Simulation summary

Compound  Space group  System  Method  Result
Li2CrI6O18  P3  -  r2SCAN meta-GGA  highest spin moment of any atom 2.110 μB
SrBaHf₂O₆  P4/mmm  lattice fixed to that of SrPbHf₂O₆  SevenNet-l3i5 (machine-learned potential)  elastic stiffness coefficient c44 83.51 GPa; Poisson's ratio (Voigt–Reuss–Hill average) 0.256; polycrystalline longitudinal elastic wave velocity vl 6.227 km/s; shear sound speed (polycrystalline) 3.567 km/s; Debye temperature from elastic constants 486.3 K